Calculated properties

Compound & Case & Functional & Remark & Activation energy for long-range migration out of the deepest trap site, charge +1 [eV] \\
\hline
interstitial H in amorphous In-Ga-Zn oxide (In:Ga:Zn = 1:3:6) & 154-atom sample no. 1 & HSE06 & a learned potential made the glass; the activation energy is too high, to judge by measurements & 1.23 \\
hydrogen interstitial defect in a-In-Hf-O, In/Hf = 5/1 & 155-atom supercell, sample 6 & HISS & a learned potential made the glass; the activation energy is too high, to judge by measurements on In-Ga-Zn oxides & 1.79 \\
hydrogen interstitial defect in a-In-Ge-O, In/Ge = 5/1 & 155-atom supercell, sample 6 & HSE06 (relaxed in HSE06) & a learned potential made the glass; the activation energy is too high, to judge by measurements on In-Ga-Zn oxides & 1.21 \\
interstitial hydrogen in amorphous indium tungsten zinc oxide (In:W:Zn = 3:1:2) & 155-atom supercell, sample 1 & HSE06 & a learned potential made the glass; the activation energy is too high, to judge by measurements on In-Ga-Zn oxides & 1.09 \\
interstitial H in amorphous In-Mg oxide (In:Mg = 5:1) & mean over samples & HSE06 (relaxed in HSE06) & a learned potential made the glass; the activation energy is too high, to judge by measurements on In-Ga-Zn oxides & 1.30 \\
hydrogen interstitial defect in a-In-W-O, In/W = 5/1 & 165-atom supercell, sample 1 & HISS & a learned potential made the glass; the activation energy is too high, to judge by measurements on In-Ga-Zn oxides & 1.39 \\
interstitial hydrogen in amorphous indium hafnium zinc oxide (In:Hf:Zn = 3:1:2) & 145-atom supercell, sample 5 & r2SCAN & a learned potential made the glass; the activation energy is too high, to judge by measurements on In-Ga-Zn oxides & 1.30 \\
interstitial hydrogen in amorphous indium silicon zinc oxide (In:Si:Zn = 3:1:2) & mean over samples & HISS & a learned potential made the glass; the activation energy is too high, to judge by measurements on In-Ga-Zn oxides & 1.32 \\
hydrogen interstitial defect in a-In-Sn-O, In/Sn = 5/1 & 155-atom supercell, sample 3 & HISS & a learned potential made the glass; the activation energy is too high, to judge by measurements on In-Ga-Zn oxides & 1.49 \\